First-principles data

According to ωB97M-V//r²SCAN+rVV10, the etch step (*O)SiF3 + HF(g) + H2O(g) → *OH + H2O(g) + SiF4(g) (HF breaking the last Si-O back bond, with H2O as the proton's relay; once the site has reacted with 2 HF) on OH-terminated α-cristobalite SiO2(101) (4.9 single silanols/nm²) (surface unit cell of 1.63 nm²) (remark: not checked against measurements) has a joint adsorption energy of both molecules prior to reaction, with negative values for bound states of -1.17 eV, a ΔE (separated reactants → separated products) of -0.06 eV, a most favorable ΔEr among the sites examined, with reactants and products both at infinite separation of -0.13 eV, an energy change from the separated reactants to the products as adsorbed, desorption not included of -1.01 eV and an energy to desorb both gaseous products of 0.94 eV.